First-principles data

| Compound | Space group | Case | Method | Remark | Substitutional energy [eV] |
|---|---|---|---|---|---|
| WMo2SnTe8 | Pm | Sb_Te (site 8 of 8), substituted fraction x = 1/16 | PBE+D3(BJ) | - | 0.5 |
| Ta3Al5 | P4/mmm | In_Al (next to 8 Al and 4 Ta), substituted fraction x = 1/20 | DFT (PBE) | doubtful: it includes the strain energy of another functional's geometry | 0.9 |
| beta-BiI | C2/m | S substituting for I (site 2 of 2), 1 in 12 | PBE+D3(BJ) | doubtful | 0.9 |
| beta-tin Si | I41/amd | Mn substituting for Si, 1 in 32 | SevenNet-l3i5 (machine-learned potential) | - | -0.1 |
| HfMoCN | P3m1 | Ti_Hf, substituted fraction x = 1/9 | r2SCAN meta-GGA | - | -0.3 |
| Li3Ag | P6_3/mmc | Mg_Li, substituted fraction x = 1/18 | optB88-vdW | doubtful: it includes the strain energy of another functional's geometry | -0.2 |
| HfTaTe4 | P2/m | Sb_Te (next to 2 Hf and 1 Ta), substituted fraction x = 1/16 | rev-vdW-DF2 | - | 1.0 |
| Ge4Si3 | Cm | In_Ge (site 4 of 8), substituted fraction x = 1/24 | PET-MAD-S 1.6 (machine-learned potential) | - | 0.8 |
| LaBN2 | P-1 | C substituting for N (site 5 of 6), 1 in 12 | SevenNet-l3i5+D3(BJ) (machine-learned potential) | - | 4.2 |
| Ta2W | P4/mmm | Hf substituting for Ta (next to 8 Ta), 1 in 16 | r2SCAN meta-GGA | - | 0.4 |
| KMgAs | P4/nmm | Cu_Mg, substituted fraction x = 1/8 | DFT (PBE) | - | 1.9 |
| SnS2 | I41/amd | In substituting for Sn, 1 in 8 | r2SCAN+rVV10 | doubtful: it includes the strain energy of another functional's geometry | 0.7 |
| Ti4MoN5 | C2/m | S_N (next to 2 Mo and 4 Ti), substituted fraction x = 1/15 | DFT (PBEsol) | - | 2.4 |
| Ca3VCAs2 | P-6m2 | Sb_V, substituted fraction x = 1/4 | MACE-MPA-0 (machine-learned potential) | - | -1.5 |
| cubic CdTe | - | Se_Te, substituted fraction x = 1/16 | rev-vdW-DF2 | doubtful: it includes the strain energy of another functional's geometry | -0.3 |
| PdZnAl4 | I422 | Cd_Zn, substituted fraction x = 1/4 | DFT (PBE) | - | 1.0 |
| C15 CaPt2 | - | Cu_Pt, substituted fraction x = 1/16 | r2SCAN meta-GGA | - | 1.0 |
| PtCuAl4 | R-3m | Si_Al (10-fold site), substituted fraction x = 1/16 | DFT (PBE) | doubtful: it includes the strain energy of another functional's geometry | 0.4 |
| Li2TaNbO6 | R3 | W substituting for Nb, 1 in 4 | r2SCAN meta-GGA | doubtful: it includes the strain energy of another functional's geometry | 3.4 |
| In2GaAs2Sb | P3m1 | Hg substituting for Ga, 1 in 4 | DFT-LDA | - | 0.7 |
| BPS4 | I-4 | Ge_B, substituted fraction x = 1/5 | PET-OMat-S (machine-learned potential) | - | 0.7 |
| 1T-HfS2 | P-3m1 | I_S, -3% (0001) epitaxial strain, dopant fraction 1/18 | MACE-MPA-0+D3(BJ) (machine-learned potential) | - | 0.5 |
| WGeSi | I4mm | Ga substituting for Ge, 1 in 9 | DFT (PBEsol) | - | -0.1 |
| KMgP | P4/nmm | Ba_K, substituted fraction x = 1/8 | DFT-LDA | doubtful: it includes the strain energy of another functional's geometry | 0.2 |